DFT results

At the DFT-r2SCAN level, Ga migration by the interstitial mechanism in MoSi2 (space group I4/mmm) shows a m_Ga, lowest-energy state of 0 μB, a ground-state relaxation volume of 21.1 Å3, a minimum Ga-Si distance in the ground state of 2.48 Å and a minimum Ga-Mo distance in the ground state of 2.59 Å.